With r2SCAN with half a core hole, we obtain for an O atom (neighbours Ga at 1.87 Å (which has 4 O), Ga at 1.91 Å (3 O), In at 2.12 Å (5 O); 3.0 Å from the defect) at an O vacancy (charge 0; the missing O was bonded to 1 In, 1 Ga and 1 Zn; nearest metals Ga at 1.5 Å, Zn at 1.7 Å, In at 2.1 Å, Ga at 2.8 Å and Ga at 3.3 Å) in amorphous InGaZnO4 of low density (5.53 g/cm³) (1 eV broadening, energy scale calibrated to ZnO's measured peak) (remark: not checked against measurements; a learned potential made the glass) an O K-edge absorption cross section at the 1st of 3 peaks of 1.26 Mb, a X-ray absorption cross-section σ at the 2nd of 3 O K-edge peaks of 0.52 Mb and a σ_peak (O K-edge XAS, peak 3 of 3) of 0.46 Mb.

With HSE06-D3(BJ)//r2SCAN+rVV10, we obtain for the reaction [C4H12NSi]* + Mo(C6H6)2 → [C4H12NSi]Mo(C6H6)* + C6H6 at a full inhibitor layer of bis(dimethylamino)dimethylsilane (bound by SiMe2(NMe2)2 + H* → SiC4H12N* + C2H7N; 2.1 per nm²) on a-SiO2 (4.1 OH/nm²) (cell footprint 1.45 nm²) (remark: not checked against measurements; a structure isn't fully relaxed; from a constrained structure, not a true saddle; one patch of a glass that a learned potential made; the slab has a lower form) an apparent barrier (transition state vs. separated reactants) of 1.20 eV.